Simulation summary

| Formula | Case | Functional | Remark | Result |
|---|---|---|---|---|
| atomic H on the Ni-terminated δ-Ni2Si(100) surface | axes b < a < c, 1.9 H atoms/nm², most stable site | RPBE on rescaled rev-vdW-DF2 geometries | the same calculation in rev-vdW-DF2 missed its lab check on pure metals; the clean slab may be magnetic | reaction energy for 1/2 H2(g) → H(ads) (negative means exothermic) -0.16 eV |
| AlMe3 adsorbed on α-cristobalite SiO2(101) with 4.9 OCH3 per nm² | coverage 0.61 per nm², intact | rev-vdW-DF2//r²SCAN+rVV10 | not checked against measurements; at best metastable, as a reacted form is lower in r2SCAN+rVV10 | E_ads (vs. ½ Al2Me6) -0.39 eV |
| AlMe3 adsorbed on chlorinated α-Al2O3(0001), with 5.1 terminal Cl and 5.1 bridging OH per nm² | adsorbed without dissociation, 0.73/nm² | ωB97M-V//r²SCAN+rVV10 | not checked against measurements; at best metastable, as a reacted form is lower in r2SCAN+rVV10 | E_ads (vs. ½ Al2Me6) -0.08 eV |
| AlMe2Cl adsorbed on β-Si3N4(0001) with 6.0 Cl and 6.0 NH per nm² | adsorbed without dissociation, 0.67/nm² | rev-vdW-DF2//r²SCAN+rVV10 | not checked against measurements; at best metastable, as a reacted form is lower in r2SCAN+rVV10 | adsorption energy relative to half a free dimethylaluminum chloride molecule, [AlMe2Cl]2 0.26 eV |